Calculated properties

RPBE on r2SCAN geometries run on NiSi (Pnma), interstitial Zn (remark: not checked against measurements; it pushes an atom of Ni off its site) finished: heat of solution of Zn from bulk zinc = 2.24 eV
LAK on r2SCAN geometries run on amorphous In-Ga-Zn oxide (In:Ga:Zn = 2:1:3), O atom (neighbours Zn at 1.94 Å (which has 4 O), In at 2.04 Å (5 O), In at 2.05 Å (5 O); 3.08 Å from the defect) at an O vacancy (charge 0; the missing O was bonded to 2 In and 1 Zn; nearest metals Zn at 1.7 Å, In at 1.9 Å, In at 2.1 Å, In at 3.3 Å and Zn at 3.5 Å) (remark: such values missed their lab check; a learned potential made the glass; it may ionize in a larger cell) finished: C_Q (e²qQ/h) of ¹⁷O = 4.89 MHz, quadrupolar asymmetry parameter ηQ = 0.41
DD-PBE0 on HSE06 geometries run on sinoite (Si2N2O), Fe_Si defect, charge -2, spin 2, about C1 symmetry, nucleus: Fe with 1 O at 1.88 Å and 3 N at 1.98 Å, part of the defect and with the most spin (remark: transition-metal guests' couplings missed their lab check; the orbital term is left out, and may be large) finished: isotropic component of the ⁵⁷Fe A tensor = -17.1 MHz, axial component T of the ⁵⁷Fe hyperfine tensor (A∥ = a_iso + 2T) = 5.47 MHz
r2SCAN+rVV10 run on O3 adsorbed on the hydroxylated (110) surface of rutile SnO2 carrying 4.7 terminal and 4.7 bridging OH per nm², coverage 0.78 per nm², intact finished: Q_Bader(adsorbate), net = -0.03 e, adsorption-induced vacuum level shift = -0.09 eV
r2SCAN+rVV10//rev-vdW-DF2 run on NO on Rh(211) (remark: the same calculation in rev-vdW-DF2 missed its lab check; the slab's lower magnetic state isn't used) finished: adsorption energy, with more negative values meaning stronger binding = -2.94 eV, formation energy taking NH3(g), H2O(g) and H2(g) as reference states = 1.52 eV
r2SCAN+rVV10 run on bare Cu(111), reaction HfCp(NMe2)3 → C11H22HfN3* + H* (by C-H scission; HfCp(NMe2)3 = (cyclopentadienyl)tris(dimethylamido)hafnium) at a full inhibitor layer of ethanol (bound by EtOH → C2H5O* + ½ H2; 4.7 per nm²), 1.48 nm² cell (remark: the inhibitors move aside, over an unknown barrier) finished: Bader charge of the reacting Cu atom at the transition state = 0.08 e, Bader charge of the reacting C atom at the transition state = 0.52 e, Bader charge of the reacting H atom at the transition state = -0.27 e
harmonic transition-state theory on RPBE//rev-vdW-DF2 run on reaction Ru(acac)2(CO)2* + O* → Ru(acac)2(CO)* + CO2* on Ru(0001), acac: acetylacetonate (remark: only an estimate, as no saddle converged) finished: common logarithm of the rate constant of the forward reaction in s⁻¹ per site, at 200 °C and unit coverages = -1.7, common logarithm of the rate constant of the forward reaction in s⁻¹ per site, at 300 °C and unit coverages = 0.9, common logarithm of the rate constant of the forward reaction in s⁻¹ per site, at 400 °C and unit coverages = 2.6, log10 of the site-normalized backward rate constant in s⁻¹ at unit coverages, 300 °C = 7.2
rev-vdW-DF2//r2SCAN+rVV10 run on HCl-treated amorphous InGaZnO4 (bare before treatment, 7.7 HCl/nm² adsorbed), removal of one surface atom as H2O(g), 1.16 nm² cell (remark: not checked against measurements; a rebuilt layer, which a real surface needn't reach; an upper bound; one patch of a glass that a learned potential made) finished: ΔE_rem (minimum over sites found, any ligands supplied by the surface) = 1.60 eV